compound  space group  method  result
Zn2Fe3  P-1  r²SCAN  dNN(Fe–Fe) 2.40 Å; minimum Fe–Zn interatomic distance 2.52 Å
NaSrVO4  P21/c  r²SCAN  minimum V–O interatomic distance 1.69 Å; minimum Na–O interatomic distance 2.36 Å; minimum Sr–O interatomic distance 2.50 Å
TaZrScO6  P42nm  r²SCAN  minimum Ta–O interatomic distance 1.99 Å; minimum Zr–O interatomic distance 2.09 Å; minimum Sc–O interatomic distance 2.10 Å
Bi2ErTl3Se6  C2/m  r²SCAN+rVV10  minimum Er–Se interatomic distance 2.85 Å; minimum Bi–Se interatomic distance 2.94 Å; minimum Tl–Se interatomic distance 3.24 Å
Ir5Y2GeB2  P4/mbm  r²SCAN  minimum Ir–B interatomic distance 2.27 Å; minimum Y–B interatomic distance 2.69 Å; minimum Ir–Ge interatomic distance 2.70 Å
LiScCl4  P2/m  r²SCAN+rVV10  minimum Sc–Cl interatomic distance 2.44 Å; minimum Li–Cl interatomic distance 2.53 Å
CuAm2S2O14Te2  P-1  r²SCAN+U  minimum S–O interatomic distance 1.46 Å; minimum Te–O interatomic distance 1.89 Å; minimum Cu–O interatomic distance 1.95 Å; minimum Am–O interatomic distance 2.36 Å
DyCsS2  P63/mmc  r²SCAN+rVV10  minimum Dy–S interatomic distance 2.76 Å; minimum Cs–S interatomic distance 3.45 Å
AuLaBa2O6  Fm-3m  r²SCAN  minimum Au–O interatomic distance 1.99 Å; minimum La–O interatomic distance 2.31 Å; minimum Ba–O interatomic distance 3.05 Å
Ir2Ta2La  I4/mmm  r²SCAN  minimum Ta–Ir interatomic distance 2.58 Å; minimum La–Ir interatomic distance 3.44 Å
ordered K1.5Na0.5RuO4  C2/c  r²SCAN  minimum Ru–O interatomic distance 1.75 Å; minimum Na–O interatomic distance 2.35 Å; minimum K–O interatomic distance 2.60 Å
AgLiRb2F6  Fm-3m  r²SCAN  minimum Li–F interatomic distance 2.08 Å; minimum Ag–F interatomic distance 2.09 Å; minimum Rb–F interatomic distance 2.95 Å